DFT results

formula  symmetry  functional  theoretical band gap [eV]
Lu12 N1 O41 P1 Zr11  Cm, #8  HSE  4.54
cerium gallium oxide (CeGaO3)  R-3c, #167  HSE  3.69